bimolecular oxidative-addition reaction between Ir(CH2CHCH2)(CO)2(g) and H2(g) producing IrH2(CH2CHCH2)(CO)2(g) / PW6B95-D3(BJ)//ωB97X-D3(BJ) (remark: the same calculation in ωB97M-V missed its lab check on transition metals' reaction enthalpies) / reaction enthalpy at 298 K -20.4 kJ/mol
baddeleyite-type hafnium oxide, ruthenium interstitial (Ru_i), net spin 2 μB at charge +2 and 1 μB at charge +1 / r²SCAN (remark: the spin is unsure; such values missed their lab check) / emission width at 0 K (electron capture at charge +2) 0.49 eV